## monoclinic hafnia, hydrogen–vacancy defect pair (H_i–V_O), O site (4 × Hf, 2.14–2.25 Å), q = -1
DFT (r2SCAN) results
remark: such values missed their lab check, which had only other elements; the frozen core may make Hf's shifts 10 to 20% too large
initial-state ΔBE(Hf 4f) vs. defect-free crystal (single atom at r = 1.8 Å from defect center): -0.63 eV
initial-state ΔBE(Hf 4f) vs. defect-free crystal (single atom at r = 2.0 Å from defect center): -0.66 eV
initial-state ΔBE(Hf 4f) vs. defect-free crystal (single atom at r = 2.4 Å from defect center): -0.16 eV
initial-state ΔBE(Hf 4f) vs. defect-free crystal (single atom at r = 2.9 Å from defect center): -0.61 eV
initial-state ΔBE(Hf 4f) vs. defect-free crystal (single atom at r = 3.2 Å from defect center): -0.22 eV
initial-state ΔBE(Hf 4f) vs. defect-free crystal (single atom at r = 4.3 Å from defect center): -0.42 eV